Calculated properties

rev-vdW-DF2 predicts that the band of the antisymmetric B-O stretch of OH bonded to B (one mode per cell) at the reacting site before the step B-O-H* + HfCl4 → B-O-HfCl3* + HCl (earlier: BCl3 binds at O-H and loses Cl as HCl, then H2O replaces the grafted group's Cl with OH, releasing HCl (twice)) on hydroxylated (101) face of α-cristobalite SiO₂ with 4.9 OH nm⁻² present as single silanols (A_cell = 1.6 nm²) (remark: not checked against measurements) has a surface-normal component of the infrared intensity per cell of 9.7 km/mol.
optB88-vdW//rev-vdW-DF2 predicts that adsorbed Si₃H₈ on iPr-amd-precovered (1.3 nm⁻²) Co/Si-terminated CoSi(100) (1.56 nm² cell, iPr-amd: N,N'-diisopropylacetamidinate) (remark: the same calculation in rev-vdW-DF2 missed its lab check on clean surfaces; an adsorbate has partly split; an adsorbed state may be short-lived; it may split as it lands; the clean surface's cell may differ in width) has a ΔΔE_ads vs. clean surface (positive = weaker binding) of 0.21 eV.